First-principles data

## CrMn2AlB4 (Pmmm)
GGA-PBEsol results
bulk modulus: 234 GPa

## CoNi4Ag3 (#99), -1.5% biaxial strain in the (100) plane
MACE-MPA-0 (machine-learned potential) results
V/N: 13.5 A^3/atom